Computed values

HISS run on Ta3Si2 (space group P4/mbm), neutral Si vacancy, 30-atom cell finished: DOS within ~0.4 eV of EF = 0.331 states/eV per atom
vdW-DF2 run on NbO, (110)-cut slab, ~10 Å thick, outermost Nb replaced by Ta finished: work function Φ = 3.42 eV
r2SCAN run on Al2Ta3 (space group P4/mbm, #127) finished: DOS within ~0.2 eV of EF = 0.281 states/eV per atom
r2SCAN run on Ni5Ir4 (110) (space group I4/mmm, #139), film thickness 22.0 Å finished: work function Φ = 5.24 eV
PBEsol run on BiSbV2O8 (space group I-4, #82) (remark: doubtful: the cell and its end members may not have kept one structure) finished: BiVO4–SbVO4 mixing energy (I41/a endmembers as reference) = 2.267 meV atom⁻¹
r2SCAN+SOC run on Ga3InPt4Y2 (space group P-4m2, #115) finished: DOS within ~0.4 eV of EF = 0.460 states/eV per atom
r2SCAN+D3(BJ) run on Zr4PN2 (space group Cmcm, #63), oxygen replacing nitrogen (ON), 1/8 substitution finished: DOS within ~0.4 eV of EF = 0.444 states/eV per atom
HSE06 run on AlLiTe2 (110) (space group I-42d, #122), film thickness 15.7 Å finished: calculated minimum direct band gap = 3.003 eV
r2SCAN run on Zn8CuHf3 (space group Cm, #8), neutral nitrogen interstitial (N_{i}), 36-atom cell, chemical potentials of the pure elements finished: defect formation energy = -0.94 eV
HSE06 run on Si7C (space group Pm, #6), arsenic replacing silicon (AsSi) (site 2 of 7), 1/28 substitution finished: DOS within ~0.4 eV of EF = 0.114 states/eV per atom
PBEsol run on L12 Ni3Sn (space group Pm-3m) finished: DOS within ~0.4 eV of EF = 0.857 states/eV per atom
HSE06 run on AgBiCr2O8 (space group I-4), V substituting for Cr (site 1 of 2), 1 in 8 (remark: doubtful: the run may have ended in a false, metastable or unconverged electronic or spin state) finished: calculated largest eigenvalue gap in the neighborhood of the Fermi level = 2.232 eV, calculated energy gap between occupied and unoccupied states = 0.000 eV, largest local magnetic moment (spin contribution) = 0.226 μ_B
HSE06 run on HgSe (110) (space group Pmn2_1, #31), film thickness 7.8 Å finished: E_vac − E_CBM = 4.39 eV
HSE06 run on K2BC3N3 (space group Fdd2, #43), phosphorus replacing nitrogen (PN) (5-fold site), 1/12 substitution finished: a-axis length = 10.53 Å, b = 13.95 Å, c-axis length = 9.358 Å, average distance from the impurity site to its closest neighbour = 1.586 Å, per-atom volume change ΔV/V0 = 4.226 %
r2SCAN+rVV10 run on NiRhBa2 (space group R3m, #160), neutral nickel on the rhodium site (NiRh), 28-atom simulation cell finished: DOS within ~0.4 eV of EF = 0.712 states/eV per atom, spin polarization around the Fermi energy = -3.87 %, net spin magnetic moment per cell = 4.808 μ_B, largest local magnetic moment (spin contribution) = 0.109 μ_B
PBEsol run on VNiGe (space group P21/m), (110) surface, 11.3 Å film finished: calculated electronic band gap = 0.00 eV
MACE-MPA-0+D3(BJ) (machine-learned potential) run on Ga3AlN4 (space group Pmm2), C substituting for N (next to 1 Al and 3 Ga), 1 in 16 finished: substitution energy = 3.07 eV
LDA run on Sn2HfS6 (space group P-31m, #162), ultrathin sheet, 1L nanosheet finished: valence band maximum below the vacuum level = 6.93 eV
r2SCAN+D3(BJ) run on Hf2ZrSnSe8 (space group P2/m), Cl substituting for Se (site 2 of 4), 1 in 16 finished: DOS within ~0.4 eV of EF = 0.134 states/eV per atom
mBEEF run on Ca2IrSn8 (space group P4/mmm), Y substituting for Ca, 1 in 8 (remark: doubtful: it includes the strain energy of another functional's geometry) finished: substitution energy = -0.27 eV
rVV10 run on Pb2CaO2Cl2 (space group C2/m, #12), ultrathin sheet, 1L nanosheet finished: reciprocal of the direction-averaged inverse hole effective mass = 4.501 m_e
r2SCAN+rVV10 run on RuCuAl3 (space group I4mm), (110) surface, 6.6 Å film (remark: doubtful: it includes the strain energy of another functional's geometry) finished: E_surf = 1.60 J/m²
optB88-vdW run on In3P2As (space group P1, #1), silicon replacing phosphorus (SiP) (site 1 of 3), 1/12 substitution (remark: doubtful: it includes the strain energy of another functional's geometry) finished: substitution energy = 1.45 eV
HSE06 run on Ni6TaHf (space group P-6m2, #187), platinum replacing nickel (PtNi) (site 1 of 2), 1/18 substitution finished: DOS within ~0.4 eV of EF = 0.277 states/eV per atom